Formula & Symmetry & System & Theory & Remark & Nearest-neighbour distance d$_{NN}$ of Na (neighbour: Si), charge +1 [angstrom] & Na displacement from the ideal lattice site, charge state +1 [angstrom] \\
\hline
zinc-blende Ge$_{0.5}$Si$_{0.5}$ & F-43m & Na dopant on a Ge site & r2SCAN & this charge state isn't settled & 2.79 & 1.05 \\